{"compound": "a-InGaZnO4 (cooling rate 3 K/ps)", "system": "O atom (neighbours Ga at 1.88 Å (which has 4 O), Ga at 1.90 Å (5 O), In at 2.10 Å (5 O)), quenched sample no. 5, free of defects, convolved with a 1 eV broadening function, energies calibrated on the observed peak of ZnO", "method": "r²SCAN with a full core hole", "remark": "such values missed their lab check; a learned potential made the glass", "onset of the O K-edge absorption (where the cross-section reaches 0.25 Mb) [eV]": 532.01, "centroid of the O K-edge absorption (over 528 to 548 eV) [eV]": 538.76, "peak energy of the O K-edge absorption (1st of 2 peaks) [eV]": 535.1, "peak energy of the O K-edge absorption (2nd of 2 peaks) [eV]": 538.3}